sodium cadmium phosphate (NaCdPO<sub>4</sub>) (I-4); HSE06; calculated bandgap energy: 4.95 eV
Ag2Zn2AlGaTe6 (P1); HLE16; calculated bandgap energy: 0.86 eV
Ga5N3Sb2 (R3m); HISS; calculated bandgap energy: 0.00 eV
nickel monoaluminide (NiAl) (Pmmn); WC; calculated bandgap energy: 0.00 eV; vs experiment: NiAl (CsCl structure, Pm-3m): band gap = 0 eV (metallic, no gap)
TiVInC (P-3m1); PBEsol; calculated bandgap energy: 0.00 eV
Mg<sub>2</sub>NbO<sub>6</sub>Y (R3); r2SCAN+D3(BJ); calculated bandgap energy: 4.28 eV
Ba<sub>2</sub>BiSn (P4/mmm); PBEsol; calculated bandgap energy: 0.00 eV
AgCuZn<sub>4</sub> (P4/mmm); HSE06; calculated bandgap energy: 0.00 eV